Computed values

## a-InGaZnO4 at a low density of 4.75 g/cm³, O atom (bonded to 1 In, 1 Ga and 2 Zn; 2.92 Å from the defect) at an O vacancy (charge +2; the missing O was bonded to 1 In and 2 Zn; nearest metals In at 2.3 Å, Zn at 2.5 Å, Zn at 2.8 Å, Ga at 3.2 Å and Ga at 3.4 Å)
r²SCAN results
remark: such values missed their lab check; a learned potential made the glass
electric quadrupole coupling constant C_Q of the O-17 nucleus: 1.14 MHz
quadrupolar asymmetry: 0.42